TaNbC2(11-20) surface in P-6m2, 5.5 Å film / PBE (remark: doubtful: the k-mesh, or the interpolation on it, may be too coarse) / work function φ: 4.0 eV
Ge3Si3N8 in P-6, S on the N site (next to 2 Ge and 1 Si), 1 in 16 / PBE / net magnetic moment of the simulation cell (spin only): 0.946 Bohr magnetons / highest spin magnetic moment among all atomic sites: 0.195 Bohr magnetons
beta1-NiZn(110) surface, 11.3 Å film / RPBE / work function φ: 4.4 eV
LaGa2 in Imma / r2SCAN+D3(BJ) / average DOS within approximately ±0.2 eV of the Fermi level: 0.571 states/eV per atom